Within a mean-field microkinetic model on rev-vdW-DF2 (worse than guessing on published processes), three-step thermal ALD of CoAl with Co(CH$_2$CHCH$_2$)(CO)$_3$, Al(CH$_3$)$_3$ and H$_2$ pulses, in that order, on CoAl(110) with mixed Al–Co termination (doses: 10 Pa for 2 s then 100 Pa for 10 s then 100 Pa for 10 s, with 5 s purges) (remark: this model missed its lab check; growth from the precursor alone may be false; the model has no sink for the precursor's carbon, so any that stays limits growth; self-limited growth, off the film's composition, with solid Al2O3 favoured; not yet steady) is found to have a net Al growth per cycle (100 °C) of 0.00 atoms/nm² and a net Co growth per cycle (100 °C) of 0.18 atoms/nm².
An O atom (bonded to 1 In and 3 Zn at 1.93 to 2.14 Å) in amorphous In-Ga-Zn-O (In:Ga:Zn = 1:3:2) (pristine, quenched model 3) was studied in r2SCAN with semicore states (remark: such values missed their lab check; a learned potential made the glass), where its quadrupole coupling C_Q of ¹⁷O equals -3.06 MHz.
Within B2GP-PLYP-D3(BJ)//ωB97X-D3(BJ), the gas-phase dissociation HfCpH → HfCp + H (remark: not checked against measurements; a ground state's spin is unsure; a structure keeps a stray imaginary mode; spin-contaminated) is found to have a bond dissociation energy at 0 K of 3.03 eV.
The reaction O-H* + MoO2Cl2 → O-MoO2Cl* + HCl at a full inhibitor layer of phenol (bound by phenol + OH* → C6H5O* + H2O; 3.6 per nm²), less one molecule per cell, on OH-terminated amorphous Al$_2$O$_3$ (7.2 OH nm⁻²) (1.11 nm² surface unit cell, gas-phase pressure of 10 Pa) was studied in transition-state theory on optB88-vdW//r2SCAN+rVV10 (remark: not checked against measurements; one patch of a glass that a learned potential made; the slab has a lower form; with estimated vibrations), where its Arrhenius activation energy of the reaction from the adsorbed state (400 °C) equals 1.05 eV, its log10 of the rate constant of the reaction from the adsorbed state in s⁻¹ (400 °C) equals 5.4, its log10 of the reverse rate constant in s⁻¹ (400 °C) equals 9.8, its Arrhenius activation energy of desorption of the gaseous product (400 °C) equals 0.41 eV, its log10 of the rate constant of desorption of the gaseous product in s⁻¹ (400 °C) equals 12.7 and its log10 of the reaction probability per collision (400 °C) equals -3.4.
Within harmonic transition-state theory on rev-vdW-DF2, the elementary step CHCH$_2$CCCH* + * → CH$_2$CCCH* + CH* on Rh(211) (remark: this method missed its lab check on barriers) is found to have a log10 of the forward rate constant in s⁻¹ (200 °C) of 6.1, a log10 of the forward rate constant in s⁻¹ (300 °C) of 7.4, a log10 of the forward rate constant in s⁻¹ (400 °C) of 8.3 and a log10 of the backward rate constant in s⁻¹ (300 °C, per site at unit coverages) of 1.2.
Copper at the zirconium position in monoclinic ZrO$_2$ (charge -2, spin 1/2, about C1 symmetry, nucleus: O with 1 Cu at 1.96 Å and 3 Zr at 2.13 to 2.25 Å, 1.96 Å from the atom with the most spin) was studied in HSE, where its principal ¹⁷O hyperfine value (smallest in size) equals -25.0 MHz, its principal ¹⁷O hyperfine value (middle in size) equals -25.1 MHz, its principal ¹⁷O hyperfine value (largest in size) equals -50.6 MHz and its core-polarization part of the isotropic ¹⁷O hyperfine coupling equals 6.13 MHz.
the silylation channel of the gas-phase MoOCl$_4$ + SiHCl$_3$ reaction leading to MoO(SiCl$_3$)Cl$_3$ + HCl was studied in transition-state theory with Eckart tunneling on ωB97M-V//ωB97X-D3(BJ) (ωB97X-V for some structures) (remark: not checked against measurements), where its log10 of the reaction probability per collision (100 °C, high-pressure limit) equals -25.2, its log10 of the reaction probability per collision (200 °C, high-pressure limit) equals -21.0, its log10 of the reaction probability per collision (300 °C, high-pressure limit) equals -18.3 and its log10 of the reaction probability per collision (400 °C, high-pressure limit) equals -16.4.
An O vacancy (charge +1; the missing O was bonded to 4 Zn; nearest metals Zn at 1.8 Å, Zn at 2.0 Å, Zn at 2.1 Å, Ga at 2.9 Å and Zn at 3.0 Å) in amorphous Ga-Zn-O with Ga:Zn = 1:2 was studied in HSE (remark: not checked against measurements; a learned potential made the glass), where its energy relative to the mean of the two neighbouring charge states (positive if this form is never stable) equals 0.62 eV.
the reaction Rh(cyclo[CCHCHCHCH])(C2H4)2* → Rh(C2H4)2* + cyclo[CCHCHCHCH]* on Al/Rh-terminated RhAl(110) was studied in rev-vdW-DF2 (remark: this method puts whole depositions too far uphill), where its reaction energy (each species adsorbed separately) equals -0.02 eV.
the gas-phase addition pathway from Ta((CH$_3$)$_3$CN)(N(CH$_3$)$_2$)3 + NH$_3$ to Ta((CH$_3$)$_3$CNH)(N(CH$_3$)$_2$)3(NH$_2$) was studied in transition-state theory with Eckart tunneling on ωB97M-V//ωB97X-D3(BJ) (remark: not checked against measurements; may be far slower at low pressure), where its log10 of the rate constant in cm³ molecule⁻¹ s⁻¹ (100 °C, high-pressure limit) equals -20.9, its log10 of the rate constant in cm³ molecule⁻¹ s⁻¹ (200 °C, high-pressure limit) equals -19.5, its log10 of the rate constant in cm³ molecule⁻¹ s⁻¹ (300 °C, high-pressure limit) equals -18.5 and its log10 of the rate constant in cm³ molecule⁻¹ s⁻¹ (400 °C, high-pressure limit) equals -17.7.
Ca-Ti co-doped wurtzite GaN with 16.7% Ca and 16.7% Ti on the cation sites ((0001) film, biaxial strain ε = +2%, one Ga$_{32}$Ca$_8$Ti$_8$N$_{48}$ quasirandom cell, no domain walls) was studied in r²SCAN (remark: the same calculation in r2SCAN+rVV10 missed its lab check), where its piezoelectric constant d33,f of a clamped film (along its normal) equals 6.64 pm/V.
Within HSE, a missing oxygen atom complexed with a missing oxygen atom in hexagonal La$_2$O$_3$ (charge +1, spin 1/2, on the O site with 6 La at a mean 2.73 Å and the O site with 4 La at a mean 2.39 Å, about Cs symmetry, nucleus: La with 6 O at 2.35 to 2.62 Å, 4.02 Å from the atom with the most spin) (remark: hardly checked against measurements for such a metal; the orbital term is left out, and may be large; the isotropic part lacks core polarization) is found to have a principal ¹³⁹La hyperfine value (smallest in size) of 145 MHz, a principal ¹³⁹La hyperfine value (middle in size) of 145 MHz and a principal ¹³⁹La hyperfine value (largest in size) of 168 MHz.
Within r2SCAN on r2SCAN+rVV10 geometries, an O atom (in C5MoO5; bonded to C; one of 5 alike) of reacted Mo(CO)6 (split into C5MoO5 (on Ni and Si) and CO (on Ni)) on bare Pnma-NiSi(010) (shortest cell edge along b) (adsorbate coverage of 0.89 per nm²) (remark: the thin slab distorts; the surface is metastable, as it has a lower form; other products may be lower; a charge-transfer final state, so the main line may lie higher) is found to have a Bader charge of O (with the core hole, counting its charge) of -0.72 e and an adsorbate's gain of Bader electrons with the core hole (which overstates the charge transfer) of 0.78.
Within HISS, one added water molecule (whole or as two hydroxyls) in amorphous In-Ga-Zn oxide (In:Ga:Zn = 5:1:3) (at a site beside a void where it rests at charge 0 as two hydroxyls, with O bonded to In at 2.15 Å, In at 2.31 Å, and O bonded to Zn at 2.25 Å, In at 2.35 Å, In at 2.42 Å, Fermi level at the conduction band minimum, against water vapour) (remark: a learned potential made the glass; not checked against measurements, and a related check on crystals missed; without dispersion; one site in one model; includes a lasting rearrangement of the glass) is found to have a formation energy (charge 0) of -1.19 eV.
Migration of the tin interstitial in AlN (path: the lowest for long-range travel within one plane, charge 0) was studied in GGA-PBEsol (remark: depends on the cell's size; a rival form or path lies close; not checked against measurements), where its migration volume (positive if pressure raises the barrier) equals 1.1 Å³, its slope of the migration barrier with tensile biaxial strain in the (001) plane equals 193 meV/%, its slope of the migration barrier with tensile strain under uniaxial stress along [100] (minimum over orientations) equals 45 meV/% and its slope of the migration barrier with tensile strain under uniaxial stress along [100] (maximum over orientations) equals 79 meV/%.
Within HSE, YRh$_3$Si$_2$ (Imma, orthorhombic) (geometry optimized at the r²SCAN level, axis convention c < a < b) is found to have a ballistic conductance per area (across the (001) plane) of 0.117 ×10¹⁵ S/m², a ballistic conductance per area (across the (100) plane) of 0.251 ×10¹⁵ S/m², a ballistic conductance per area (across the (010) plane) of 0.121 ×10¹⁵ S/m², a ballistic conductance per area (across the (110) plane) of 0.217 ×10¹⁵ S/m², a ballistic conductance per area (across the (101) plane) of 0.183 ×10¹⁵ S/m² and a ballistic conductance per area (across the (011) plane) of 0.122 ×10¹⁵ S/m².
Within r2SCAN+rVV10, a free-standing (011) film of 8 cation layers cut from polar orthorhombic (Pmn21) HfO2 (indexed on a 3.4 × 5.1 × 3.8 Å cell, bare, faces named by its polarization as cut) (remark: this method missed its lab check; the film left that phase as it relaxed, and what it became depends on the search; the phase may yet survive in DFT; a lower form may have been missed) is found to have a change from the bulk in the spacing between cation layers 7 and 8 (counted from the polarization's positive face) of 3.6 %.
the gas-phase protolysis MoH2Cp2 + CH3OH → MoH2(CH3O)Cp + CpH was studied in transition-state theory with Eckart tunneling on r2SCAN-D4//ωB97X-D3(BJ) (remark: the same calculation in ωB97M-V missed its lab check on rates), where its log10 of the rate constant in cm³ molecule⁻¹ s⁻¹ (100 °C, high-pressure limit) equals -32.9, its log10 of the rate constant in cm³ molecule⁻¹ s⁻¹ (200 °C, high-pressure limit) equals -29.0, its log10 of the rate constant in cm³ molecule⁻¹ s⁻¹ (300 °C, high-pressure limit) equals -26.4 and its log10 of the rate constant in cm³ molecule⁻¹ s⁻¹ (400 °C, high-pressure limit) equals -24.6.
Within r²SCAN, an H on metal at interstitial H (charge -1) in low-density amorphous InGaZnO$_4$ (4.75 g/cm³) (remark: such values missed their lab check, which had only other elements; a learned potential made the glass; some sites aren't minima in HSE06; some sites include a lasting rearrangement of the glass; most sites probably have a lower form) is found to have a size of the quadrupole coupling C_Q of ²H (mean over the 7 sites where it's bonded to 1 In) of 0.055 MHz and a size of the quadrupole coupling C_Q of ²H (mean over the 3 sites where it's bonded to 1 In and 1 Zn) of 0.054 MHz.
the gas-phase dissociation MgF(OH)⁻ → Mg(OH) + F⁻ was studied in ωB97M-V//ωB97X-D3(BJ) (remark: not checked against measurements), where its dissociation energy at 0 K equals 3.12 eV.
The reaction Hf(MeCp)2Me2 → Hf(MeCp)2Me* + Me* (Hf(MeCp)2Me2 = dimethylbis(methylcyclopentadienyl)hafnium) on bare W(110) (1.13 nm² cell) was studied in rev-vdW-DF2//r2SCAN+rVV10 (remark: not checked against measurements), where its reaction energy (from the separated reactants to the adsorbed products, with the surface annealed) equals -4.12 eV.
The band of the antisymmetric deformation of CH3 bonded to N (12 modes per cell) at the reacting site after the step O-H* + Hf(NMe2)4 → O-Hf(NMe2)3* + HNMe2 on Ge(100)-(2×1), with one OH and one H on each dimer, and every OH on the same side of the row (1.3 nm² cell) was studied in r2SCAN+rVV10 (remark: not checked against measurements; this method's intensities are noisy on Si and Ge, and weak ones by twofold or more; the product may have lower forms), where its infrared intensity (per cell, field normal to the surface) equals 18 km/mol.
the surface reaction BHF_ads → BF_ads + H_ads on single-crystal Ir(211) was studied in RPBE//rev-vdW-DF2 (remark: not checked against measurements), where its reaction energy (each species adsorbed separately) equals -1.43 eV.
Within ωB97M-V//ωB97X-D3(BJ), the dissociative (e,2e) reaction of gas-phase CH$_2$F leading to neutral CH$_2$ and the F⁺ ion (remark: not checked against measurements) is found to have a thermochemical threshold energy at 0 K of 22.60 eV.